Relaxed structures from a DFT study of the aqueous cleavage of the Si-N bond of Si(OSiH3)3-NHSiH3 (a cluster model of silicon oxynitride) by two HF; 3 further explicit waters, its parts already together

They can include metastable forms and fragments. Learned potentials proposed many of the starting structures.

The reactants' complex (2 F, 21 H, 1 N, 6 O and 5 Si atoms, singlet), relaxed in B3LYP-D4 in a continuum of water:
35
pbc="F F F"
Si -3.076 2.387 -1.049
O -2.191 1.113 -0.489
Si -0.779 0.384 -0.178
O -0.774 -0.052 1.407
Si -1.946 -0.393 2.539
O 0.478 1.42 -0.34
Si 0.98 2.82 0.412
N -0.648 -0.923 -1.239
Si -1.816 -1.41 -2.429
F 2.161 -2.258 -1.643
F 3.584 0.353 1.104
O 1.689 -3.184 0.894
O 1.838 -0.854 2.179
O 2.786 0.045 -1.424
H -3.505 3.218 0.098
H -2.25 3.196 -1.976
H -4.258 1.848 -1.758
H -1.255 -0.984 3.704
H -2.922 -1.351 1.969
H -2.636 0.859 2.926
H 1.236 2.556 1.846
H 2.213 3.261 -0.27
H -0.087 3.84 0.274
H 0.201 -1.492 -1.204
H -1.217 -2.522 -3.204
H -2.151 -0.29 -3.344
H -3.083 -1.873 -1.809
H 2.798 -0.166 1.589
H 3.209 0.148 -0.537
H 1.898 -2.943 -0.034
H 2.356 -3.841 1.145
H 1.804 -1.756 1.746
H 0.962 -0.457 1.994
H 2.445 -1.259 -1.558
H 1.956 0.557 -1.34

The products' complex (2 F, 21 H, 1 N, 6 O and 5 Si atoms, singlet), relaxed in B3LYP-D4 in a continuum of water:
35
pbc="F F F"
Si 2.414 0.545 2.604
O 2.363 -0.467 1.304
Si 1.388 -0.647 -0.02
O 0.147 -1.764 -0.039
Si 0.137 -3.412 -0.202
O 1.576 0.352 -1.348
Si 2.597 0.258 -2.653
N -0.837 1.845 -1.566
Si -1.076 2.98 -0.151
F 0.262 0.52 0.637
F 2.48 -1.794 -0.685
O -2.189 -0.558 -1.248
O -1.664 -0.16 2.481
O -3.891 -0.189 0.885
H 1.27 0.311 3.517
H 2.422 1.965 2.179
H 3.674 0.251 3.328
H 1.074 -4.043 0.757
H 0.48 -3.823 -1.584
H -1.246 -3.849 0.103
H 2.306 -0.932 -3.485
H 2.34 1.481 -3.451
H 4.014 0.242 -2.221
H 0.121 1.435 -1.563
H -1.832 4.12 -0.708
H -1.862 2.267 0.866
H 0.26 3.395 0.307
H -4.437 -0.962 1.089
H -1.471 0.999 -1.512
H -0.986 2.294 -2.478
H -0.961 0.05 1.832
H -1.426 -1.033 2.828
H -2.863 -0.453 -0.534
H -3.147 -0.218 1.538
H -1.438 -1.005 -0.807

An intermediate (2 F, 21 H, 1 N, 6 O and 5 Si atoms, singlet), relaxed in B3LYP-D4 in a continuum of water:
35
pbc="F F F"
Si -0.149 -1.397 2.845
O -0.092 -0.948 1.243
Si -1.097 0.053 0.352
O -2.66 -0.403 0.073
Si -4.116 -0.132 0.8
O -0.462 1.39 -0.376
Si -0.407 2.996 0.01
N -0.598 -0.989 -1.236
Si -0.547 -2.78 -1.039
F 3.16 1.704 0.716
F -1.54 0.932 1.766
O 2.084 -0.333 -2.251
O 2.89 2.258 -1.99
O 2.578 -0.605 0.378
H -1.538 -1.733 3.23
H 0.379 -0.322 3.715
H 0.712 -2.596 2.964
H -5.135 -0.843 -0.007
H -4.436 1.315 0.825
H -4.13 -0.667 2.182
H 0.234 3.691 -1.129
H 0.386 3.228 1.239
H -1.776 3.535 0.197
H -1.262 -0.73 -1.975
H 0.806 -3.137 -0.576
H -0.814 -3.38 -2.366
H -1.586 -3.189 -0.075
H 1.678 -0.777 0.728
H 0.323 -0.672 -1.592
H 2.403 0.604 -2.304
H 3.051 2.201 -1.025
H 3.75 2.484 -2.376
H 2.549 -0.823 -2.946
H 2.899 0.71 0.61
H 2.467 -0.644 -0.609
